DFT results

Calculations on the reaction Ga-O + H2O → Ga-OH + H-O of one molecule with one Ga-O bond in InGaZnO₄ in the amorphous state (at one 2.13 Å bond picked for a low transition state, with the attacked Ga bonded to 5 O, and the leaving O to 2 Zn, 1 In and 1 Ga at angles of 93°, 121° and 129° to the bond) with r2SCAN+rVV10 (remark: this method missed its lab check on reaction energies; a learned potential made the glass; other bonds change too; the search is unsure in glasses with a metal; the molecule falls apart with no barrier) yield a reaction energy (from the free gas and the empty glass, negative if favourable) of -0.43 eV.
With RPBE//rev-vdW-DF2, we obtain for the surface reaction SiH₃SiH* → SiH₃* + SiH* on tetragonal MoSi₂(110) (Mo/Si termination) an activation barrier from the adsorbed reactant of 0.60 eV.